[HISS] C interstitial near the interface of SiO₂ on both c-plane faces of 4H-SiC (model no. 3), 0.6 Å into the amorphous SiO2 from interface 2, the C face, (000-1), of 4H-SiC against SiO2, bonded to 1 C + 1 O at charge +2, bonded to 1 C + 1 H + 2 Si at charge -2, Fermi level at the VBM of 4H-SiC, against graphite (remark: one site in one model; the defect moves or rebonds away from this site; not checked against measurements): E^f (q = -2) = 9.85 eV
[r2SCAN+rVV10//rev-vdW-DF2] adsorbed H atom on the Al-terminated RuAl(100) surface precovered with 3.7 N(CH₃)₂/nm², 1.07 nm² cell (remark: the same calculation in rev-vdW-DF2 missed its lab check on clean surfaces; the layer has a lower arrangement that the search missed): reaction energy of formation from gaseous H₂ = -0.35 eV, change in adsorption energy relative to the clean surface (positive = weaker binding) = -0.25 eV
[DFT (r2SCAN)] oxygen interstitial defect in a-Ga-Zn-O, Ga/Zn = 5/1, at a site where it rests at charge 0 as a peroxide ion, with O bonded to Ga at 1.89 Å, and O bonded to Ga at 1.93 Å, Ga at 1.96 Å, Fermi level at the conduction band minimum, against ½O2 (remark: a learned potential made the glass; not checked against measurements, and a related check on crystals missed; one site in one model): defect formation energy E^f[X^q] for q = -2 = -1.82 eV
[optB88-vdW//rev-vdW-DF2] O atom adsorbed on Ir(111) at a CO precoverage of 7.8 nm⁻², 1.03 nm² cell (remark: the same calculation in rev-vdW-DF2 missed its lab check on clean surfaces): formation energy referenced to gas-phase H₂O and H₂ = 0.65 eV, change in adsorption energy relative to the clean surface (positive = weaker binding) = 0.26 eV
[hybrid DFT (HSE06)] interstitial Ga near the interface of amorphous Al2O3 on amorphous InGaZn4O7, 4.7 Å into the amorphous Al2O3 from interface 1, bonded to 5 O at charge +3, bonded to 1 Al + 2 O at charge +1, Fermi level at the VBM of amorphous InGaZn4O7, against α-Ga (remark: one site in one model; a hybrid's energy for a metal is a doubtful reference; not checked against measurements): E^f (q = +1) = -1.62 eV
[optB88-vdW//rev-vdW-DF2] Cp adsorbed on Si-terminated Mo5Si3(110) (remark: the same calculation in rev-vdW-DF2 missed its lab check): formation energy referenced to gas-phase CH₄ and H₂ = 5.18 eV
[rev-vdW-DF2] SiH₃SiH₂SiH₂ adsorbed on the CH₂CHCH₂-precovered Si-terminated NiSi₂(111) surface (5.2 CH₂CHCH₂/nm²), 1.15 nm² cell (remark: this method missed its lab check on clean surfaces; the surface itself rearranges; the layer has a lower arrangement that the search missed; the search may have missed a lower arrangement of the layer): formation energy referenced to gas-phase SiH₄ and H₂ = 0.10 eV
[rev-vdW-DF2] AlH(CH3) adsorbed on Al/Ni-terminated NiAl(110) precovered with 3.2 CH2CHCH2 per nm², 0.94 nm² cell (remark: this method missed its lab check on clean surfaces): E_form (ref. Al(s), CH₄(g)) = -0.60 eV, change in adsorption energy relative to the clean surface (positive = weaker binding) = -0.11 eV
[DFT (r2SCAN)] O vacancy near the interface of nitrided SiO2 on Si0.75Ge0.25(110) strained to Si, 3.4 Å into the amorphous SiO2 from interface 1, at a site bonded to 2 Si, Fermi level at the VBM of Si0.75Ge0.25, against O2 molecules (remark: one site in one model; not checked against measurements): E^f (q = +2) = 8.21 eV, E^f (q = +1) = 7.70 eV, E^f (q = 0) = 5.67 eV
[r2SCAN+rVV10//rev-vdW-DF2] atomic H adsorbed on Ru/Si-terminated CsCl-type RuSi(110) precovered with 12.3 Si per nm², 0.97 nm² cell (remark: the same calculation in rev-vdW-DF2 missed its lab check on clean surfaces): reaction energy of formation from gaseous H₂ = -0.48 eV, change in adsorption energy relative to the clean surface (positive = weaker binding) = -0.20 eV
[DD-PBE0] amorphous gallium zinc oxide (1:1 Ga:Zn) with one O replaced by Cl, at an O site originally bonded to Ga at 1.85 Å, Ga at 1.89 Å, Zn at 1.97 Å, Fermi level at the conduction band minimum, against ½Cl2 and ½O2 (remark: a learned potential made the glass; not checked against measurements; one site in one model; includes a lasting rearrangement of the glass): defect formation energy E^f[X^q] for q = -1 = 2.53 eV
[RPBE//rev-vdW-DF2] SiH₂CH₃ on the Ni/Si-terminated (111) surface of NiSi at an initial CH₃ coverage of 5.2 nm⁻², 1.16 nm² cell (remark: the same calculation in rev-vdW-DF2 missed its lab check on clean surfaces): formation energy relative to CH₄(g), SiH₄(g) and H₂(g) = 0.90 eV, change in adsorption energy relative to the clean surface (positive = weaker binding) = 1.05 eV
[hybrid DFT (HSE06)] interstitial-type H defect near the boundary of non-crystalline HfO₂ on non-crystalline SiO₂, 0.8 Å into the amorphous HfO2 from interface 1, bonded to 1 O at charge +1, bonded to 2 Hf at charge -1, Fermi level at the VBM of amorphous HfO2, against H2 molecules (remark: one site in one model; not checked against measurements): E^f (q = +1) = -2.98 eV, E^f (q = -1) = 4.33 eV
[HISS] interstitial-type O defect near the boundary of non-crystalline HfO₂ on non-crystalline In₃GaZn₂O₈, 0.3 Å into the amorphous In3GaZn2O8 from interface 2, bonded to 1 Hf + 1 In + 1 O at charge 0, bonded to 2 Hf + 1 In at charge -2, Fermi level at the VBM of amorphous In3GaZn2O8, against O2 molecules (remark: one site in one model; not converged with the cell's size; its depth differs with its charge; not checked against measurements): E^f (q = -1) = 4.21 eV
[HSE06 (relaxed in HSE06)] oxygen vacancy (V_O) in amorphous indium tin oxide with In:Sn = 1:1, mean over sites, Fermi level at the conduction band minimum, against ½O2 (remark: a learned potential made the glass; not checked against measurements; some of its traps are shallow in r2SCAN, and may ionise in a larger cell): defect formation energy E^f[X^q] for q = 0 = 2.98 eV
[rev-vdW-DF2] Rh(C₂H₄)_ads on rhodium (100) (remark: this method missed its lab check): formation energy relative to Rh(s), CH₄(g) and H₂(g) = 1.65 eV
[hybrid DFT (HSE06)] N on O's site near the interface of amorphous SiO2 on amorphous InGaZnO4, 6.5 Å into the amorphous InGaZnO4 from interface 1, at a site bonded to 1 Ga + 1 In + 1 Zn, Fermi level at the VBM of amorphous InGaZnO4, against N2 molecules and O2 molecules (remark: one site in one model; not checked against measurements): E^f (q = +2) = 0.14 eV, E^f (q = 0) = 4.68 eV, E^f (q = -1) = 6.46 eV
[r2SCAN+rVV10//rev-vdW-DF2] Cu(CF3C(O)CC(CF3)O)(hfac) adsorbed on Al/Cu-terminated η2-CuAl(001) (axes b < c < a), hfac: hexafluoroacetylacetonate (remark: the same calculation in rev-vdW-DF2 missed its lab check; some starts fell apart, so it may be short-lived): formation energy (reference states: Cu(s), H₂O(g), CH₄(g), HF(g), H₂(g)) = 16.59 eV
[r2SCAN+rVV10//rev-vdW-DF2] AlCpI adsorbed on Al/Cu-terminated θ-CuAl2(101) (remark: the same calculation in rev-vdW-DF2 missed its lab check; some starts fell apart, so it may be short-lived): formation energy referenced to solid Al and gas-phase CH₄, HI and H₂ = 4.20 eV
[DFT (r2SCAN)] V_Ga near the Al₂O₃/In₀.₅Ga₀.₅As(001) interface with As termination, 8.3 Å into the In0.5Ga0.5As from interface 1, the upper As-terminated (001) face of In0.5Ga0.5As against Al2O3, at a site bonded to 4 As, Fermi level at the VBM of In0.5Ga0.5As, against α-Ga (remark: one site in one model; not converged with the cell's size; a broken-symmetry spin state; not checked against measurements): E^f (q = -1) = 3.70 eV
[HISS] O vacancy close to the o-Hf₀.₅Zr₀.₅O₂(100)/a-Al₂O₃ heterointerface, 3.4 Å into the amorphous Al2O3 from interface 1, at a site bonded to 3 Al, Fermi level at the VBM of orthorhombic Hf0.5Zr0.5O2, against O2 molecules (remark: one site in one model; the defect moves or rebonds away from this site; a lower structure may be missing; not checked against measurements): E^f (q = +2) = -4.43 eV
[hybrid DFT (HSE06)] interstitial H near the interface of amorphous Al2O3 on bixbyite In2O3(001), 2.1 Å into the bixbyite In2O3 from interface 1, bonded to 1 O at charge +1, bonded to 1 In at charge -1, Fermi level at the VBM of bixbyite In2O3, against H2 molecules (remark: one site in one model; its depth differs with its charge; not checked against measurements): E^f (q = +1) = -2.88 eV
[rev-vdW-DF2] Hf(NH3)Cp2 adsorbed on Hf/N-terminated HfN(100) (remark: this method missed its lab check; some starts fell apart, so it may be short-lived): formation energy referenced to solid Hf and gas-phase CH₄, NH₃ and H₂ = 8.24 eV
[DFT (r2SCAN)] interstitial-type H defect near the boundary of non-crystalline HfO₂ on non-crystalline In₂O₃, 0.6 Å into the amorphous In2O3 from interface 1, bonded to 1 O at charge +1, bonded to 2 Hf + 1 In at charge -1, Fermi level at the VBM of amorphous In2O3, against H2 molecules (remark: one site in one model; its depth differs with its charge; not checked against measurements): E^f (q = +1) = -2.21 eV
[RPBE//rev-vdW-DF2] Ta(CH₃)₂(NH)Cl adsorbed on the N termination of epsilon-TaN(10-11) (remark: the same calculation in rev-vdW-DF2 missed its lab check; some starts fell apart, so it may be short-lived): formation energy (reference states: Ta(s), CH₄(g), HCl(g), NH₃(g), H₂(g)) = -2.00 eV
[r2SCAN+rVV10//rev-vdW-DF2] AlH(acac) on the Al-terminated Ni₂Al₃(10-11) slab, acac: acetylacetonate (remark: the same calculation in rev-vdW-DF2 missed its lab check): formation energy referenced to solid Al and gas-phase CH₄, H₂O and H₂ = 2.18 eV
[rev-vdW-DF2] atomic Ir adsorbed on Al/Ir-terminated IrAl(110) precovered with 3.9 I per nm², 1.02 nm² cell (remark: this method missed its lab check on clean surfaces): formation energy with respect to Ir(s) = 1.38 eV, change in adsorption energy relative to the clean surface (positive = weaker binding) = -0.32 eV
[HISS] interstitial H near the amorphous SiO₂/β-Ga₂O₃(010) interface, 0.0 Å into the β-Ga2O3 from interface 2, bonded to 1 O at charge +1, bonded to 1 Ga at charge -1, Fermi level at the VBM of β-Ga2O3, against H2 molecules (remark: one site in one model; not checked against measurements): E^f (q = +1) = -5.77 eV, E^f (q = -1) = 4.32 eV
[hybrid DFT (HSE06)] an N vacancy near the interface of Si3N4 on GaN(1-100), 3.4 Å into the GaN from interface 2, at a site bonded to 4 Ga, Fermi level at the VBM of GaN, against N2 molecules (remark: one site in one model; not checked against measurements): E^f (q = +1) = 1.14 eV, E^f (q = 0) = 3.99 eV, E^f (q = -1) = 6.96 eV
[rev-vdW-DF2] Al(CH₃)₂ adsorbed on the CH₃O-precovered Al-terminated Al₃Ta(110) surface (8.6 CH₃O/nm²), 1.4 nm² cell (remark: this method missed its lab check on clean surfaces; the surface itself rearranges; the layer rearranges into a higher form than its reference, and a lower one may exist; an adsorbed state may be short-lived; the layer has a lower arrangement that the search missed): formation energy relative to Al(s), CH₄(g) and H₂(g) = 0.93 eV
[rev-vdW-DF2] HCO on Ru(10-15) with 1.2 dmpd nm⁻² preadsorbed, 1.69 nm² cell, dmpd: 2,4-dimethylpentadienyl (remark: this method missed its lab check on clean surfaces): formation energy relative to CH₄(g), H₂O(g) and H₂(g) = 0.61 eV
[hybrid DFT (HSE06)] interstitial N near the interface of amorphous HfO2 on amorphous InGaZn4O7, 0.6 Å into the amorphous HfO2 from interface 2, bonded to 3 O at charge +5, bonded to 1 Hf + 1 In + 1 O + 1 Zn at charge -1, Fermi level at the VBM of amorphous InGaZn4O7, against N2 molecules (remark: one site in one model; its depth differs with its charge; not checked against measurements): E^f (q = +2) = -1.17 eV